DFT results

Task: estimate the DFT (PBEsol) result for substitutional Co on the Al site at the Σ5(210)[001] symmetric tilt grain boundary of CsCl-type RuAl (0.84 solute atoms per nm²) (remark: not checked against measurements).
Answer: ΔE_seg, most stable site, referenced to the like site in bulk RuAl (negative for binding) -0.30 eV